Calculated properties

[DFT-PBEsol] tetragonal Ir₈Pd (I4/mmm, #139) (remark: without LO-TO splitting): top zone-centre optical mode = 205 1/cm
[DFT-PBEsol] BaHfAs2 (R-3m) (remark: without LO-TO splitting): top zone-centre optical mode = 195 1/cm
[DFT-PBEsol] tetragonal SrCa₃Zn₂ (P4/mmm, #123) (remark: without LO-TO splitting): top zone-centre optical mode = 181 1/cm
[MACE-MPA-0 (machine-learned potential)] Sr2ZnGa2 (C2/m) (remark: without LO-TO splitting): top zone-centre optical mode = 161 1/cm
[DFT-PBEsol] BaPdZn2 (Cmcm) (remark: without LO-TO splitting): top zone-centre optical mode = 194 1/cm
[DFT-PBEsol] La6In2Sb (P-62m) (remark: without LO-TO splitting): top zone-centre optical mode = 144 1/cm
[PET-OMAD-S (machine-learned potential)] tetragonal Zr₂NbIn (P4/mmm, #123) (remark: without LO-TO splitting): top zone-centre optical mode = 193 1/cm
[MACE-MPA-0 (machine-learned potential)] trigonal ZrNi₃Zn₂ (P-3m1, #164) (remark: without LO-TO splitting): top zone-centre optical mode = 228 1/cm
[DFT-PBEsol] rhombohedral FePtPdNi (R3m, #160) (remark: without LO-TO splitting): top zone-centre optical mode = 270 1/cm
[MACE-MPA-0 (machine-learned potential)] tetragonal Pt₂NiCu₃ (I4₁/amd, #141) (remark: without LO-TO splitting): top zone-centre optical mode = 214 1/cm
[DFT-PBEsol] Y5PdCu4 (P4/mmm) (remark: without LO-TO splitting): top zone-centre optical mode = 178 1/cm
[DFT-PBEsol] orthorhombic Ta₆Mo₅Co (Immm, #71) (remark: without LO-TO splitting): top zone-centre optical mode = 258 1/cm
[SevenNet-l3i5 (machine-learned potential)] monoclinic In₂AlF₆ (C2/m, #12) (remark: without LO-TO splitting): top zone-centre optical mode = 536 1/cm
[PET-OMat-S (machine-learned potential)] hexagonal Ti₄SnC₂P (P-6m2, #187) (remark: without LO-TO splitting): top zone-centre optical mode = 590 1/cm
[PET-OMat-S (machine-learned potential)] orthorhombic Mg₂Y₃Au₂AgIn (Amm2, #38) (remark: doubtful: it relaxed to a cell whose proportions differ from the given one's by over 8%; without LO-TO splitting): top zone-centre optical mode = 242 1/cm
[PET-OMat-S (machine-learned potential)] monoclinic Co₃PtNi₂ (C2/m, #12) (remark: without LO-TO splitting): top zone-centre optical mode = 268 1/cm
[PET-OMat-S (machine-learned potential)] trigonal Co₂AuCu₃Sn₆ (P312, #149) (remark: without LO-TO splitting): top zone-centre optical mode = 244 1/cm
[DFT-PBEsol] hexagonal Mo₂CSi (P-6m2, #187) (remark: without LO-TO splitting): top zone-centre optical mode = 608 1/cm
[DFT-PBEsol] trigonal TiTaC (P3m1, #156) (remark: without LO-TO splitting): top zone-centre optical mode = 644 1/cm
[DFT-PBEsol] tetragonal Mg₄GaSn (P4/mmm, #123) (remark: without LO-TO splitting): top zone-centre optical mode = 242 1/cm
[rVV10] monoclinic TlAu₃O₆ (C2/m, #12) (remark: without LO-TO splitting): top zone-centre optical mode = 614 1/cm
[PET-OMat-S+D3(BJ) (machine-learned potential)] BeOsSi (I4mm) (remark: without LO-TO splitting): top zone-centre optical mode = 580 1/cm
[PET-MAD-S 1.6 (machine-learned potential)] tetragonal Pt₂CuGa (I4/mmm, #139) (remark: without LO-TO splitting): top zone-centre optical mode = 208 1/cm
[DFT-PBEsol] Cu2SbTe3 (Cc) (remark: without LO-TO splitting): top zone-centre optical mode = 202 1/cm